First-principles data

Mg₄IrCuSn₂ (P-6m2); PET-OMAD-S (machine-learned potential); mean atomic volume 19 Å³/atom
Sr2MnHgO2Se2 (Cm); r2SCAN; mean atomic volume 22 Å³/atom